{"compound": "YWB4", "space_group": "Pbam", "method": "DFT-r2SCAN", "effective electron mass in the c direction [m₀]": 0.42, "electron mass parallel to the a-axis [m₀]": 0.50, "electron effective mass along the b axis [m₀]": 0.70}